Calculations on Zr(CH3CH(CH2)CH3)Cp2Cl adsorbed on Al-terminated D023-ZrAl3(110) with optB88-vdW//rev-vdW-DF2 (remark: the same calculation in rev-vdW-DF2 missed its lab check) yield a ΔE_form (ref. Zr(s), CH4(g), HCl(g), H2(g)) of 9.24 eV.
Calculations on CH3CHI on I-precovered Mo(110) (5.3 I/nm²) (1.12 nm² cell) with RPBE//rev-vdW-DF2 (remark: the same calculation in rev-vdW-DF2 missed its lab check on clean surfaces; the layer rearranges into a higher form than its reference, and a lower one may exist) yield a reaction energy to form it from the gases CH4, HI and H2 of 3.26 eV.
Calculations on adsorbed SiI2OCH(CH3)2 on Si–Ti-terminated C54-TiSi2(131) (lattice constants ordered a < b < c) with r2SCAN+rVV10//rev-vdW-DF2 (remark: the same calculation in rev-vdW-DF2 missed its lab check; some starts fell apart, so it may be short-lived) yield a formation energy referenced to gas-phase CH4, H2O, SiH4, HI and H2 of -2.70 eV.
With r2SCAN, we obtain for interstitial O near the interface of Si4O5N2 on Si(001) (2.7 Å into the amorphous Si4O5N2 from interface 1, bonded to 1 N + 1 Si at charge 0, bonded to 2 Si at charge -2, Fermi level at the VBM of Si, against O2 molecules) (remark: one site in one model; not converged with the cell's size; not checked against measurements) a ΔHf (q = -1) of 0.05 eV.